Calculated properties

When In3AsS3 (space group Cm) is calculated with r2SCAN+rVV10, the density is 4.47 g/cm^3, the decomposition energy (negative if stable) is 73 meV atom⁻¹ and the atomisation energy per atom is 3.47 eV per atom.
When TiPdGe (space group Pnma) is calculated with DFT-r2SCAN, the density is 8.12 g/cm^3, the decomposition energy (negative if stable) is -77 meV atom⁻¹, the atomisation energy per atom is 4.96 eV per atom and the density of states at the Fermi level is 0.11 per eV per atom.
We ran DFT-r2SCAN on titanium tungsten silicide (TiWSi) (space group Pnma, no. 62) and found that its density is 9.48 g/cm^3, its decomposition energy (negative if stable) is 10 meV atom⁻¹, its atomisation energy per atom is 6.35 eV per atom and its density of states at the Fermi level is 0.42 per eV per atom.
When silver mercury gallium selenide (AgHg2GaSe4) (space group I-42m, no. 121) is calculated with r2SCAN+rVV10, the density is 6.96 g/cm^3, the decomposition energy (negative if stable) is 14 meV atom⁻¹, the atomisation energy per atom is 2.68 eV per atom and the density of states at the Fermi level is 0.00 per eV per atom.
When calcium magnesium vanadium oxide (Ca7MgV8O16) (space group C2/m, no. 12) is calculated with DFT-r2SCAN, the density is 4.47 g/cm^3, the decomposition energy (negative if stable) is 50 meV atom⁻¹ and the atomisation energy per atom is 5.78 eV per atom.
We ran DFT-PBEsol on CrB-type AlHf (space group Cmcm, no. 63) and found that its density is 9.22 g/cm^3, its decomposition energy (negative if stable) is 18 meV atom⁻¹ and its density of states at the Fermi level is 0.55 per eV per atom. When it is measured, the density is 9.07 g/cm³ (Bf type, powder, X-ray density from cell).
When La3Ag4Si4 (space group Immm) is calculated with DFT-r2SCAN, the density is 6.74 g/cm^3, the decomposition energy (negative if stable) is 41 meV atom⁻¹, the atomisation energy per atom is 4.35 eV per atom and the density of states at the Fermi level is 0.28 per eV per atom.
We ran DFT-r2SCAN on hafnium zirconium nitride (Hf2Zr2N3) (space group R-3m, no. 166) and found that its density is 10.21 g/cm^3, its decomposition energy (negative if stable) is 4 meV atom⁻¹, its atomisation energy per atom is 7.21 eV per atom and its density of states at the Fermi level is 0.34 per eV per atom.
We ran DFT-r2SCAN on LaGaTe2 (space group P21/m) and found that its density is 6.43 g/cm^3, its decomposition energy (negative if stable) is 39 meV atom⁻¹ and its atomisation energy per atom is 4.08 eV per atom.
When Ba6Sb3O2 (space group C2/m) is calculated with DFT-r2SCAN, the density is 4.95 g/cm^3, the decomposition energy (negative if stable) is 176 meV atom⁻¹ and the atomisation energy per atom is 4.00 eV per atom.
When the Rb-Pd-Cd compound RbPdCd3 (space group Imma, no. 74) is calculated with r2SCAN+rVV10, the density is 6.24 g/cm^3, the decomposition energy (negative if stable) is 72 meV atom⁻¹, the atomisation energy per atom is 2.02 eV per atom and the density of states at the Fermi level is 0.40 per eV per atom.
When Al4Ge2O9HF3 (space group Pc, no. 7) is calculated with DFT-r2SCAN, the density is 4.12 g/cm^3, the decomposition energy (negative if stable) is -2 meV atom⁻¹ and the atomisation energy per atom is 5.60 eV per atom.
We ran DFT-r2SCAN on cubic Na3PSe4 (space group I-43m) and found that its density is 3.56 g/cm^3, its decomposition energy (negative if stable) is -20 meV atom⁻¹ and its atomisation energy per atom is 3.01 eV per atom.
When tetragonal RuNb is calculated with DFT-r2SCAN, the density is 10.21 g/cm^3, the decomposition energy (negative if stable) is 80 meV atom⁻¹, the atomisation energy per atom is 6.59 eV per atom and the density of states at the Fermi level is 1.12 per eV per atom.
When manganese titanium oxide (Mn2Ti3O8) (space group C2/m, no. 12) is calculated with r2SCAN+U+rVV10, the density is 4.33 g/cm^3 and the decomposition energy (negative if stable) is 41 meV atom⁻¹.
When CrOF3 (space group P4_1, no. 76) is calculated with r2SCAN+U, the density is 3.53 g/cm^3 and the decomposition energy (negative if stable) is 165 meV atom⁻¹.
We ran DFT-r2SCAN on platinum nickel silicide (Pt2NiSi) (space group Pnma, no. 62) and found that its density is 14.78 g/cm^3, its atomisation energy per atom is 5.68 eV per atom and its density of states at the Fermi level is 0.22 per eV per atom.
When the Ta-Pd compound TaPd8 (space group I4/mmm, no. 139) is calculated with DFT-r2SCAN, the density is 12.67 g/cm^3, the decomposition energy (negative if stable) is -38 meV atom⁻¹, the atomisation energy per atom is 4.86 eV per atom and the density of states at the Fermi level is 0.62 per eV per atom.
We ran r2SCAN+U on strontium titanium vanadium oxide (Sr16TiV7O32) (space group P4/mmm, no. 123) and found that its density is 5.15 g/cm^3 and its decomposition energy (negative if stable) is 0 meV atom⁻¹.
We ran r2SCAN+rVV10 on potassium tungsten oxide (K2WO4) (space group C2/m, no. 12) and found that its density is 4.36 g/cm^3, its decomposition energy (negative if stable) is -86 meV atom⁻¹ and its atomisation energy per atom is 5.46 eV per atom. In experiments on it, the density is 4.208 g/cm³ (monoclinic).
When tantalum nitride (Ta2N3) (space group Ia-3, no. 206) is calculated with DFT-r2SCAN, the density is 11.55 g/cm^3, the decomposition energy (negative if stable) is 122 meV atom⁻¹, the atomisation energy per atom is 7.22 eV per atom and the density of states at the Fermi level is 0.58 per eV per atom.
When SrAl2Ge2 (space group P-3m1) is calculated with DFT-r2SCAN, the density is 4.12 g/cm^3, the decomposition energy (negative if stable) is -123 meV atom⁻¹ and the density of states at the Fermi level is 0.05 per eV per atom.
We ran r2SCAN+rVV10 on Sn3S4 (space group R-3m) and found that its density is 4.89 g/cm^3, its decomposition energy (negative if stable) is 97 meV atom⁻¹, its atomisation energy per atom is 3.67 eV per atom and its density of states at the Fermi level is 0.28 per eV per atom.
When tetragonal KN3 (space group I4/mcm) is calculated with r2SCAN+rVV10, the density is 2.13 g/cm^3, the decomposition energy (negative if stable) is -36 meV atom⁻¹ and the atomisation energy per atom is 4.07 eV per atom. Experiment gives it a density of 2.04 g/cm³ (body-centred tetragonal).
We ran DFT-r2SCAN on copper aluminum oxide (CuAl31O48) (space group R3, no. 146) and found that its density is 4.06 g/cm^3, its decomposition energy (negative if stable) is 6 meV atom⁻¹ and its atomisation energy per atom is 6.36 eV per atom.
We ran r2SCAN+rVV10 on sodium neodymium sulfide (NaNdS2) (space group R-3m, no. 166) and found that its density is 4.01 g/cm^3 and its decomposition energy (negative if stable) is -72 meV atom⁻¹.
When ScNbSi (space group P4/nmm) is calculated with revTPSS, the density is 5.02 g/cm^3 and the density of states at the Fermi level is 1.12 per eV per atom.
We ran DFT-r2SCAN on SrGeO3 (space group P-1, no. 2) and found that its density is 4.59 g/cm^3, its decomposition energy (negative if stable) is -40 meV atom⁻¹ and its atomisation energy per atom is 5.36 eV per atom. When it is measured, the density is 4.47 g/cm³ (triclinic, direct density measurement).
We ran DFT-r2SCAN on strontium scandium gallium oxide (Sr2ScGaO5) (space group Ima2, no. 46) and found that its density is 4.82 g/cm^3, its decomposition energy (negative if stable) is -29 meV atom⁻¹ and its atomisation energy per atom is 5.82 eV per atom.
We ran r2SCAN+rVV10 on HfTaSi (space group I4/mmm) and found that its density is 12.20 g/cm^3, its decomposition energy (negative if stable) is 44 meV atom⁻¹, its atomisation energy per atom is 7.33 eV per atom and its density of states at the Fermi level is 0.38 per eV per atom.
When the La-Ni-Zn compound La2Ni3Zn (space group Fmmm, no. 69) is calculated with revTPSS, the density is 7.43 g/cm^3 and the density of states at the Fermi level is 0.78 per eV per atom.
When HoCu2Si2 (space group I4/mmm) is calculated with DFT-r2SCAN, the density is 7.52 g/cm^3, the decomposition energy (negative if stable) is -114 meV atom⁻¹ and the density of states at the Fermi level is 0.22 per eV per atom.